Compound, Space group, Case, Functional, Remark, Conduction-band effective mass [m₀]
BaTiS4, C2/c, -1% biaxial strain in the (100) plane, r2SCAN, doubtful, 2.49
C3H3BrN2O3, P21/m, +1% biaxial strain in the (001) plane, LDA, doubtful, 5.46
spinel ZnGa2O4, "Fd-3m, #227", -, TASK, -, 0.30
Sn4H8N2S2, C2/c, -, optB88-vdW, -, 0.74
triclinic C5H3BrN2O2, "P1, #1", at 4 GPa, optB88-vdW, -, 1.87
B7Bi3As2Sb2, R3m, -, r2SCAN, -, 0.19
cubic Rb2KYF6, -, -, r2SCAN, -, 0.54
cubic LiVRhTl, "F-43m, #216", -, EV93, -, 0.69
tetragonal CaTiO3 perovskite, -, "-2.25% [001] uniaxial strain, lateral dimensions fixed", SCAN, doubtful, 0.79
orthorhombic MgZn5O6, "C222, #21", -1.6% biaxial strain parallel to (010), vdW-DF-cx, -, 0.20
monoclinic Al2Hf2O7, "C2/m, #12", -, HSE06, -, 0.55
tetragonal Sc2VAsO8, "I-4, #82", -, LDA, -, 3.05